Computed values

When LaYCuZn (P4mm, no. 99) is calculated with r2SCAN, the (ρλ)_ab is 11.88 10⁻¹⁶ Ω m² and the ρλ product along [001] is 17.89 10⁻¹⁶ Ω m². When HfTi2Zn (P4/mmm) is calculated with r2SCAN, the (ρλ)_ab is 8.796 10⁻¹⁶ Ω m² and the ρλ product along [001] is 20.67 10⁻¹⁶ Ω m². When ZrGaAl2 (I4/mmm) is calculated with r2SCAN, the (ρλ)_ab is 14.95 10⁻¹⁶ Ω m² and the ρλ product along [001] is 17.56 10⁻¹⁶ Ω m². When W3Ge (P4/mmm, no. 123) (keeping the V3Ge lattice) is calculated with PBEsol, the (ρλ)_ab is 6.268 10⁻¹⁶ Ω m² and the ρλ product along [001] is 5.801 10⁻¹⁶ Ω m². When platinum (ε_[001] = +1%, uniaxial) is calculated with PBEsol, the (ρλ)_ab is 3.433 10⁻¹⁶ Ω m², the ρλ product along [001] is 3.498 10⁻¹⁶ Ω m², the strain energy is 0.790 meV per atom and the longitudinal stress in uniaxial tension (+) or compression (−) is 1.681 GPa. When Ti2WPd (P4/mmm, no. 123) is calculated with r2SCAN, the (ρλ)_ab is 9.076 10⁻¹⁶ Ω m² and the ρλ product along [001] is 19.63 10⁻¹⁶ Ω m². We ran r2SCAN on ZnScSe2 (P4/mmm, no. 123) (keeping the MgScSe2 lattice) and found that its (ρλ)_ab is 13.11 10⁻¹⁶ Ω m² and its ρλ product along [001] is 17.59 10⁻¹⁶ Ω m². When Cu2In2SnSb (P-4m2, no. 115) is calculated with PBEsol, the (ρλ)_ab is 12.90 10⁻¹⁶ Ω m², the ρλ product along [001] is 11.77 10⁻¹⁶ Ω m², the Hill-averaged Poisson ratio is 0.396, the aggregate compressional wave velocity V_P is 3.485 km/s, the v_t (polycrystal) is 1.449 km/s and the Debye characteristic temperature from elastic data is 175.8 K.